Computed values

* La8As4PSe3 [R-3m], K incorporated on the La sublattice (K_La) (next to 3 As and 3 Se), 1 in every 16 substituted: mBEEF density of states within about 0.4 eV of the Fermi energy 0.309 states/eV per atom
* V4ZnC2S [P-6m2], (11-20) surface, 7.5 Å thick film: DFT (PBEsol) E_vac − EF 4.11 eV
* NbTe5 [Cmcm], Sb incorporated on the Nb sublattice (Sb_Nb), 1 in every 6 substituted: optB88-vdW (remark: doubtful: it includes the strain energy of another functional's geometry) substitution energy 1.84 eV
* La6ZnIn [I4/mmm], (1 0 0) surface, 5.3 Å thick film: DFT (PBEsol) E_vac − EF 3.11 eV
* WSTe, neutral W vacancy (12-fold site) in a sheet, 36-atom cell: DFT (PBEsol) computed occupied-unoccupied gap 0.248 eV
* Ba2Pt4Ga3Sn [P-4m2]: OFR2 density of states within about 0.4 eV of the Fermi energy 0.487 states/eV per atom
* orthorhombic MnAl6, Si incorporated on the Al sublattice (Si_Al) (site 2 of 3), 4.17% Si doping: r²SCAN+rVV10 density of states within about 0.4 eV of the Fermi energy 0.304 states/eV per atom
* ordered AlAs0.5Sb0.5 [R-3m], Sn incorporated on the Sb sublattice (Sn_Sb), 1 in every 13 substituted: DFT (r2SCAN) substitution energy 0.32 eV